DFT results

With PBEsol ΔSCF on r²SCAN geometries, we obtain for the yttrium-hydrogen pair (Y_Al–H_i) in w-aluminum nitride (charge +1, atom: Y with 5 N at 2.15 to 2.88 Å, part of the defect) (remark: such values missed their lab check, which had only other elements) a core-level Y 3d binding-energy shift (relative to Y on Al's site at charge 0) of 1.04 eV.

With HSE06 ΔSCF on r²SCAN geometries, we obtain for copper substituting for yttrium in cubic yttria (Ia-3) (charge -2, on the Y site with 6 O at 2.25 to 2.33 Å, atom: Y with 6 O at 2.15 to 2.36 Å, 3.5 Å from the defect) (remark: such values missed their lab check, which had only other elements) a core-level Y 3d binding-energy shift (relative to the same site in the perfect crystal) of -0.90 eV and a core-level Y 3d binding-energy shift (relative to the mean over Y's sites in the perfect crystal) of -0.82 eV.

Calculations on Si on Ge's site next to Y on Ge's site in alpha-quartz GeO2 (P3121) (charge -1, atom: Y with 4 O at 2.10 to 2.12 Å, part of the defect) with r²SCAN ΔSCF (remark: such values missed their lab check, which had only other elements) yield a core-level Y 3d binding-energy shift (relative to Y on Ge's site at charge -1) of 0.01 eV, an initial-state part of the Y 3d shift (relative to Y on Ge's site at charge -1) of -0.03 eV and a final-state (screening) part of the Y 3d shift (relative to Y on Ge's site at charge -1) of 0.04 eV.

Calculations on the yttrium-vacancy pair (Y_Al–V_Al) in sapphire (aluminum oxide) (charge -3, atom: Y with 7 O at 1.98 to 2.84 Å, part of the defect) with HSE06 ΔSCF on r²SCAN geometries (remark: such values missed their lab check, which had only other elements) yield a core-level Y 3d binding-energy shift (relative to Y on Al's site at charge 0) of -1.25 eV.

Calculations on the sodium-yttrium pair (Na_Ca–Y_Ca) in α-calcium fluoride (charge 0, atom: Y with 8 F at 2.22 to 2.30 Å, part of the defect) with r²SCAN ΔSCF (remark: such values missed their lab check, which had only other elements) yield a core-level Y 3d binding-energy shift (relative to Y on Ca's site at charge +1) of -0.58 eV, an initial-state part of the Y 3d shift (relative to Y on Ca's site at charge +1) of -0.58 eV and a final-state (screening) part of the Y 3d shift (relative to Y on Ca's site at charge +1) of 0.00 eV.

Calculations on the phosphorus-yttrium pair (P_Si–Y_Zr) in tetragonal zirconium silicate (I4_1/amd) (charge 0, atom: Y with 8 O at 2.22 to 2.44 Å, part of the defect) with HSE06 ΔSCF on r²SCAN geometries (remark: such values missed their lab check, which had only other elements) yield a core-level Y 3d binding-energy shift (relative to Y on Zr's site at charge -1) of 0.47 eV.